DFT results

* AuPd3Eu2Ge4 in P-4m2: r2SCAN meta-GGA largest atomic moment 6.77 μB, magnetisation 0.00 T, size of the spin polarisation at Fermi level 0.00 %, lead of parallel spins over the best other order -11.6 meV per magnetic atom
* CaAg2Cd9 in I41/amd, (110) surface: r2SCAN meta-GGA work function 3.83 eV